According to WC, HfPdSb (P-62m) has an average DOS within approximately ±0.4 eV of the Fermi level of 0.621 states/eV per atom.
According to PBEsol, rhombohedral BiAlO3 (R3c) has a CBM effective mass of 0.40 m0.
At the MACE-MPA-0 (machine-learned potential) level, K2LiBP2 (C2/m, #12) shows a bulk elastic modulus of 26 GPa.
According to HSE06, a (100)-cut slab of MgHfBi (film thickness ca. 11 Å, Miller indices {110} referred to the underlying tetragonal lattice) has an electron work function of 3.97 eV.
At the HSE06 level, Sb replacing Si in LaCu6Si2 (P4/mmm, #123) (dopant: Sb, 12.5%) shows an average DOS within approximately ±0.4 eV of the Fermi level of 0.305 states/eV per atom.
According to r²SCAN, a (11-20)-oriented CdZn4S2Te3 surface (R3m, #160) (8.3 Å thick film) has a γ_surf of 0.29 J m⁻².
At the PBEsol level, a neutral vacancy on the Ca sublattice in Ca2Cr3O8 (C2/m, #12) (periodic cell with 26 atoms) shows an average DOS within approximately ±0.4 eV of the Fermi level of 0.393 states/eV per atom, a spin polarization near E_F of 99.73 %, a net spin magnetization integrated over the cell of 10 μB and a maximum atom-resolved spin moment of 1.713 μB.
According to BEEF-vdW, a (010)-oriented Ca3Ni2Sn4 surface (C2/m, #12) (6.8 Å thick film) has an average DOS within approximately ±0.2 eV of the Fermi level of 0.642 states/eV per atom.
According to r²SCAN, Pt replacing Mn (11-fold site) in Mn2Ge (P63/mmc, #194) (on 1 of 24 sublattice sites) has a substitutional energy of -0.48 eV.
At the PBEsol level, a neutral Al vacancy (next to 4 Cu and 4 Rh) in Rh3CuAl4 (Pmmm) (32-atom cell) shows an average DOS within approximately ±0.4 eV of the Fermi level of 0.398 states/eV per atom.
According to r²SCAN, Cd replacing Zn (next to 4 Se) in ordered ZnS0.25Se0.75 (P-4m2, #115) (on 1 of 16 sublattice sites) has a substitutional energy of 0.35 eV.
At the PET-MAD-S 1.6 (machine-learned potential) level, Hf5ZrS3 (R3) shows a bulk elastic modulus of 125 GPa.